DFT results

Calculations on an O atom (bonded to 3 In and 1 Zn; 3.84 Å from the defect) at interstitial H (charge +1; as a hydroxyl; nearest metals Ga at 2.3 Å, Ga at 2.7 Å, In at 2.8 Å, Zn at 2.9 Å and In at 3.0 Å) in a-InGaZnO4 (cooling rate 3 K/ps) with DFT-r2SCAN (remark: such values missed their lab check; a learned potential made the glass; includes a lasting rearrangement of the glass; the sign means little, as η is near 1) yield a C_Q (e²qQ/h) of ¹⁷O of -1.45 MHz and an asymmetry ηQ of the quadrupole coupling tensor of 0.98.
With DFT-r2SCAN, we obtain for an O atom (bonded to 4 In; 2.88 Å from the defect) at an O vacancy holding two H (charge +2; as one H on metal and a hydroxyl; the missing O was bonded to 1 In and 2 Ga; nearest metals In at 1.8 Å, Ga at 1.8 Å, Ga at 2.7 Å, Ga at 2.9 Å and Ga at 3.5 Å) in a-InGaO (In:Ga = 3:1) (remark: such values missed their lab check; a learned potential made the glass) a C_Q (e²qQ/h) of ¹⁷O of 2.48 MHz and an asymmetry ηQ of the quadrupole coupling tensor of 0.62.